First-principles data

[RPBE//rev-vdW-DF2] Mo(CH2CHCHCH2)2(CH2CHCCH2) adsorbed on Mo(110) (remark: the same calculation in rev-vdW-DF2 missed its lab check): formation energy, ΔE_form, using solid Mo, CH4 gas and H2 gas as references = 12.99 eV
[PBEsol on r²SCAN geometries] Mo2C [Pbcn], neutral Mo vacancy, rich limits set by the pure elements or spontaneous vacancies, ignoring other compounds (remark: not checked against measurements): formation energy under Mo-rich conditions = 2.93 eV, formation energy under C-rich conditions = 2.63 eV
[rev-vdW-DF2] Ir(CO)3 adsorbed on Ir(111) (remark: this method missed its lab check): formation energy referenced to solid Ir and gas-phase CH4, H2O and H2 = 3.76 eV
[DD-PBE0] interstitial O in amorphous In-Ga-Zn oxide (In:Ga:Zn = 3:1:1), at a site where it rests at charge 0 as a peroxide ion, with O bonded to Ga at 1.95 Å, Zn at 2.14 Å, In at 2.30 Å, and O bonded to Zn at 2.09 Å, In at 2.26 Å, In at 2.43 Å, Fermi level at the conduction band minimum, against ½O2 (remark: a learned potential made the glass; not checked against measurements, and a related check on crystals missed; one site in one model; includes a lasting rearrangement of the glass): formation energy of the defect in the -2 charge state = -1.27 eV
[rev-vdW-DF2] Cl-precovered Rh(111) (6.0 Cl per nm²) with adsorbed RhCl(PF3), simulation cell of 1.01 nm² in the surface plane (remark: this method missed its lab check on clean surfaces; the layer rearranges into a higher form than its reference, and a lower one may exist; an adsorbed state may be short-lived): formation energy relative to Rh(s), HCl(g), HF(g), PH3(g) and H2(g) = -1.76 eV, weakening of adsorption relative to the clean surface (positive if weaker) = 1.44 eV
[r²SCAN+rVV10//rev-vdW-DF2] Ru(CH2) adsorbed on Ru(0001) (remark: the same calculation in rev-vdW-DF2 missed its lab check): formation energy, ΔE_form, using solid Ru, CH4 gas and H2 gas as references = 1.95 eV
[rev-vdW-DF2] AlH(CH2CHCH2) adsorbed on Al/Co-terminated CoAl(110) (remark: this method missed its lab check): formation energy, ΔE_form, using solid Al, CH4 gas and H2 gas as references = 1.02 eV
[DD-PBE0] interstitial fluorine in amorphous gallium zinc oxide (Ga:Zn = 1:5), fluoride site at q = -1, bond lengths F–Ga 1.99 Å, F–Zn 2.05 and 2.27 Å, Fermi level at the CBM, relative to ½F2 (remark: a learned potential made the glass; not checked against measurements; one site in one model): formation energy of the defect in the -1 charge state = -4.05 eV
[rev-vdW-DF2] NbH3 adsorbed on Si-terminated NbSi2(10-12) (remark: this method missed its lab check; the surface itself rearranges): formation energy relative to Nb(s) and H2(g) = -0.69 eV
[rev-vdW-DF2] COOH adsorbed on the (110) facet of Mo3Si with Si as the terminating layer (remark: this method missed its lab check): ΔEf (vs. H2O(g), CH4(g), H2(g)) = 1.38 eV
[r²SCAN] substitutional nitrogen impurity (N_O) in an amorphous oxide of In and Zn in the atomic ratio 5:1, average over sites, Fermi energy at the conduction band bottom, with respect to ½N2 and ½O2 (remark: a learned potential made the glass; not checked against measurements, and a related check on crystals missed): formation energy of the defect in the +1 charge state = 4.70 eV, formation energy of the defect in the -1 charge state = 4.70 eV
[RPBE] isolated Cu adatom on an (210)-oriented fcc Cu surface, unreconstructed (remark: not checked against measurements; this ideal face wouldn't be stable in equilibrium): formation energy relative to the bulk = -0.01 eV